Computed values

HSE06 predicts that lithium metatitanate (Li₂TiO₃) [No. 12] has a calculated smallest direct gap of 4.87 eV, a calculated density of 3.47 g/cm³ and an energy relative to competing phases of -49 meV atom⁻¹. When Li2TiO3 (β, C2/c) is measured, the density is 3.413 g/cm³ (ceramic, biphasic sample, nominal 20 mol% Li2TiO3 in Li4SiO4, XRD Rietveld refinement).
r²SCAN gives MgN₄Sr₃Ti [No. 52] a calculated density of 4.27 g/cm³, an energy relative to competing phases of -3 meV atom⁻¹ and an E_coh of 4.63 eV atom⁻¹.
HSE06 gives ordered GeBr₀.₅Cl₁.₅ [No. 7] a calculated smallest direct gap of 3.70 eV.
a learned potential, which relaxed it where DFT didn't gives AuNa₃O [No. 221] a volume V from ML-potential-only geometry optimization of 18.84 Å3/atom, a formation energy E_f from a purely MLIP-based relaxation of -0.868 eV atom⁻¹ and an E_hull (ML potential only, no DFT relaxation) of 71 meV atom⁻¹.
r²SCAN+rVV10 with independent particles and HSE06's gap, at long wavelengths predicts that F₈Hg₃Nb₂O₂ [No. 1] has a static birefringence Δn (IPA) of 0.725 and a static refractive index in the independent-particle approximation of 2.10.
r²SCAN gives bismuth arsenate (BiAsO₄) [No. 11] a high-frequency relative permittivity of 4.14.
phonons alone in PBEsol, at 300 K predicts that Pd2Hg [Pnma] has an electron mean free path at 300 K of 37.5 nm.
r²SCAN predicts that As₂Mn₂Na [No. 139] has a minimum optical vibrational frequency of 100 cm^-1, a highest Γ-point phonon frequency without LO–TO splitting of 248 cm^-1 and a ν(Na) for oscillation in unison with its own images of 107 cm^-1.